Computed values

When Rb4AcU3Te8 (R-3m) is calculated with r2SCAN+rVV10, the electric field gradient V_zz at Ac is 5.54 ×10²¹ V/m² and the actinium electric field gradient (EFG) asymmetry parameter is 0.00.
When C2 O6 Ti1 (#14) is calculated with r2SCAN, the electric field gradient V_zz at Ti is -2.46 ×10²¹ V/m², the titanium electric field gradient (EFG) asymmetry parameter is 0.83, the Ti quadrupolar coupling constant C_Q (absolute value) is 14.7 MHz, the highest nuclear quadrupole resonance frequency of titanium is 2.92 MHz, the electric field gradient V_zz at C is 2.68 ×10²¹ V/m² and the carbon electric field gradient (EFG) asymmetry parameter is 0.22.
When Al1 Co1 Fe1 Ga1 (#47) is calculated with r2SCAN, the electric field gradient V_zz at Ga is -2.11 ×10²¹ V/m², the gallium electric field gradient (EFG) asymmetry parameter is 0.80, the Ga quadrupolar coupling constant C_Q (absolute value) is 8.73 MHz, the highest nuclear quadrupole resonance frequency of gallium is 4.81 MHz, the electric field gradient V_zz at Al is 0.88 ×10²¹ V/m² and the aluminum electric field gradient (EFG) asymmetry parameter is 0.96.
We ran r2SCAN on Co2 Y2 Zn1 (#15) and found that its electric field gradient V_zz at Zn is 2.96 ×10²¹ V/m², its zinc electric field gradient (EFG) asymmetry parameter is 0.93, its Zn quadrupolar coupling constant C_Q (absolute value) is 8.74 MHz and its highest nuclear quadrupole resonance frequency of zinc is 2.34 MHz.
When SrTmAgSe3 (P21/m) is calculated with r2SCAN+rVV10, the electric field gradient V_zz at Ag is 3.36 ×10²¹ V/m², the silver electric field gradient (EFG) asymmetry parameter is 0.03, the electric field gradient V_zz at Sr is -1.81 ×10²¹ V/m², the strontium electric field gradient (EFG) asymmetry parameter is 0.91, the Sr quadrupolar coupling constant C_Q (absolute value) is 13.3 MHz and the highest nuclear quadrupole resonance frequency of strontium is 2.07 MHz.
We ran r2SCAN+rVV10 on BaYAgTeSe2 (Cmcm) and found that its electric field gradient V_zz at Ag is 2.84 ×10²¹ V/m², its silver electric field gradient (EFG) asymmetry parameter is 0.44, its electric field gradient V_zz at Ba is -2.89 ×10²¹ V/m², its barium electric field gradient (EFG) asymmetry parameter is 0.77, its Ba quadrupolar coupling constant C_Q (absolute value) is 16.5 MHz and its highest nuclear quadrupole resonance frequency of barium is 9.03 MHz.
When Au1 Pd2 Sr5 (#140) is calculated with r2SCAN, the electric field gradient V_zz at Pd is -7.31 ×10²¹ V/m², the palladium electric field gradient (EFG) asymmetry parameter is 0.23, the Pd quadrupolar coupling constant C_Q (absolute value) is 117 MHz and the highest nuclear quadrupole resonance frequency of palladium is 34.6 MHz.
When K1 Se1 Te1 Y1 (#160) is calculated with r2SCAN+rVV10, the electric field gradient V_zz at Te is 1.98 ×10²¹ V/m², the tellurium electric field gradient (EFG) asymmetry parameter is 0.00, the electric field gradient V_zz at Se is -1.49 ×10²¹ V/m² and the selenium electric field gradient (EFG) asymmetry parameter is 0.00.
When Ba3PdSn3 (C2/m) is calculated with r2SCAN, the electric field gradient V_zz at Pd is -9.98 ×10²¹ V/m², the palladium electric field gradient (EFG) asymmetry parameter is 0.80, the Pd quadrupolar coupling constant C_Q (absolute value) is 159 MHz and the highest nuclear quadrupole resonance frequency of palladium is 43.6 MHz.
We ran r2SCAN on Cu2ZrTeSe2 (C2/m) and found that its electric field gradient V_zz at Zr is -4.12 ×10²¹ V/m², its zirconium electric field gradient (EFG) asymmetry parameter is 0.68, its Zr quadrupolar coupling constant C_Q (absolute value) is 17.5 MHz, its highest nuclear quadrupole resonance frequency of zirconium is 4.89 MHz, its electric field gradient V_zz at Te is -18.1 ×10²¹ V/m² and its tellurium electric field gradient (EFG) asymmetry parameter is 0.59.
When Sc1 Ta1 Zr14 (#38) is calculated with r2SCAN, the electric field gradient V_zz at Sc is -0.89 ×10²¹ V/m², the scandium electric field gradient (EFG) asymmetry parameter is 0.19, the Sc quadrupolar coupling constant C_Q (absolute value) is 4.75 MHz, the highest nuclear quadrupole resonance frequency of scandium is 1.01 MHz, the electric field gradient V_zz at Ta is -6.24 ×10²¹ V/m² and the tantalum electric field gradient (EFG) asymmetry parameter is 0.63.
We ran r2SCAN+rVV10 on Cl6 In1 Li2 Sc1 (#148) and found that its electric field gradient V_zz at Li is 0.006 ×10²¹ V/m², its lithium electric field gradient (EFG) asymmetry parameter is 0.00, its Li quadrupolar coupling constant C_Q (absolute value) is 0.0057 MHz, its highest nuclear quadrupole resonance frequency of lithium is 0.0029 MHz, its electric field gradient V_zz at Sc is 0.36 ×10²¹ V/m² and its scandium electric field gradient (EFG) asymmetry parameter is 0.00.